First-principles data

Calculations on a single Cu adatom on the Ta(110) surface whose outermost layer is one-quarter Sb with r2SCAN+rVV10 (remark: probably depends on the cell's size; the added element's arrangement is assumed) yield a shortest distance to an Ta atom at the most stable adsorption site of 2.60 angstrom, an elevation above the unadsorbed surface's outermost atom at the energetically lowest site of 1.35 angstrom, a Bader charge at the lowest-energy site of -0.42 e and a magnitude of the adatom's Hirshfeld magnetic moment (spin only) at the lowest-energy site of 0.00 μB.